r2SCAN+rVV10 run on initially bare α-quartz SiO2(0001), closed by siloxane bridges, after replacing 2.8 O per nm² by 2 Cl each, 1.44 nm² cell (remark: a rebuilt layer, which a real surface needn't reach; from a provisional projection) finished: mean Cl-Si ICOHP (added Cl bonded to 1 Si) = -8.14 eV, mean Cl-Si bond order ICOBI (added Cl bonded to 1 Si) = 0.91